First-principles data

Calculations on Br2CdCl4RbSb [C2] with r²SCAN yield a ρ_calc of 3.342 g cm⁻³, a mean NN distance of 2.739 Å, an a-axis lattice constant of 7.130 Å, a cell length b of 11.87 Å, a c of 7.306 Å and an angle between the a and c axes of the conventional cell of 93.40 deg.